Computed values

amorphous InGaZnO₄ (a-InGaZnO₄), Zn atom (bonded to 4 O at 1.87 to 2.03 Å), defect-free, quenched sample 8 | HSE06 on r²SCAN geometries (remark: such values missed their lab check; a learned potential made the glass) | quadrupole coupling C_Q of ⁶⁷Zn: 25.9 MHz
amorphous oxide with a metal composition of In:Ga:Zn = 1:1:4, Zn atom (bonded to 4 O; 3.04 Å from the defect) at interstitial H (charge -1; as H on metal; nearest metals In at 1.8 Å, In at 2.0 Å, Zn at 3.0 Å, Zn at 3.0 Å and Zn at 3.2 Å) | HSE06 on r²SCAN geometries (remark: such values missed their lab check; a learned potential made the glass; usually not the lowest form at this charge; includes a lasting rearrangement of the glass) | quadrupole coupling C_Q of ⁶⁷Zn: -10.0 MHz
amorphous In-Ga-Zn oxide (In:Ga:Zn = 1:3:6), Zn atom (bonded to 5 O; to 4 O without the defect; 3.86 Å from the defect) at an O vacancy holding one H (charge -1; as H on metal; the missing O was bonded to 2 Ga and 2 Zn; nearest metals Ga at 1.8 Å, Ga at 2.2 Å, Zn at 2.4 Å, Zn at 2.6 Å and Zn at 2.9 Å) | HSE06 on r²SCAN geometries (remark: such values missed their lab check; a learned potential made the glass; metals trap two of the electrons, and in HSE06 such forms are almost never as stable as charge +1) | quadrupole coupling C_Q of ⁶⁷Zn: 19.1 MHz
amorphous In-Zn-O with In:Zn = 1:5, Zn atom (bonded to 5 O; to 4 O without the defect; 2.73 Å from the defect) at interstitial H (charge +1; as a hydroxyl; nearest metals Zn at 2.4 Å, Zn at 2.5 Å, Zn at 2.6 Å, Zn at 2.6 Å and Zn at 2.7 Å) | r2SCAN (remark: such values missed their lab check; a learned potential made the glass; includes a lasting rearrangement of the glass) | quadrupole coupling C_Q of ⁶⁷Zn: 14.0 MHz | field-gradient asymmetry η: 0.20
amorphous oxide with a metal composition of In:Ga:Zn = 2:1:2, Zn atom (bonded to 4 O at 1.97 to 2.07 Å), defect-free, quenched sample 1 | r2SCAN (remark: such values missed their lab check; a learned potential made the glass) | quadrupole coupling C_Q of ⁶⁷Zn: 32.7 MHz | field-gradient asymmetry η: 0.57